Calculated properties

crystal	case	functional	remark	result
amorphous InGaZnO4 with 6.9 OH per nm²	surface Zn atom (bonded to 3 O, and to N of the adsorbate; 1.0 Å below the adsorbate-free surface's top heavy atom) beside intact adsorbed SiMe2(NMe2)2, coverage 0.86 per nm²	HSE06 ΔSCF on r2SCAN+rVV10 geometries	its lab check passed, but had no case like this; one small patch, and a learned potential made the glass; the surface is metastable, as it has a lower form; a bond of the surface opens	Zn 2p3/2 core-level shift with respect to the substrate line -0.04 eV
bare wurtzite ZnO(10-10)	surface Zn atom (bonded to 3 O, and to N of the adsorbate; 0.2 Å above the adsorbate-free surface's top heavy atom) beside the adsorbed product of the step Hf(NMe2)3* → Hf(NMe2)2* + NMe2* (earlier: Hf(NMe2)4 dissociates at its bond to NMe2), coverage 0.75 per nm²	r2SCAN ΔSCF on r2SCAN+rVV10 geometries	its lab check passed, but had no case like this; the product may have lower forms	Zn 2p3/2 core-level shift with respect to the substrate line 0.84 eV; Zn 2p3/2 CLS in the initial-state approximation, relative to the substrate peak 0.84 eV; relaxation contribution to the Zn 2p3/2 chemical shift with respect to the substrate peak 0.00 eV